## SrPbHf2O6 (Amm2), tin-for-lead substitution (Sn_Pb), 1 of 4 replaced
r2SCAN results
calculated maximum gap around the Fermi energy: 3.660 eV
calculated energy of the lowest unoccupied state relative to the highest occupied state: 3.660 eV

## TaFe4Al3 (P4/mmm), neutral aluminum vacancy (V_Al) (next to 5 Al, 8 Fe and 1 Ta), 32-atom simulation cell, with respect to the elemental phases
r2SCAN+rVV10 results
remark: doubtful: it includes the strain energy of another functional's geometry
energy of formation: 3.04 eV

## MgPtAgGa(110) surface (F-43m), 8.9 Å thick film
HSE06 results
WF: 4.40 eV

## Ta2Ru3Al (P4/mmm)
TM results
electronic density of states near the Fermi level (within about 0.2 eV): 0.782 states/eV per atom

## Co2Pt (I4/mmm)
PBEsol results
unit-cell edge length a: 2.631 angstrom
c lattice constant: 10.52 angstrom

## PtSeS (P3m1)
LDA results
remark: doubtful: it includes the strain energy of another functional's geometry
formation energy referenced to the P-3m1 phases of PtSe2 and PtS2: 10.48 meV atom⁻¹

## Ba2Au3Cu (Fmmm), neutral gold vacancy (V_Au) (site 1 of 2), 36-atom simulation cell, with respect to the elemental phases
PBEsol results
energy of formation: 1.22 eV

## Mo2NiAl5 (P4/mmm), neutral antisite nickel on the aluminum sublattice (Ni_Al) (next to 8 Al and 4 Mo), 32-atom simulation cell, with respect to the elemental phases
HSE06 results
remark: doubtful: it includes the strain energy of another functional's geometry
energy of formation: 1.52 eV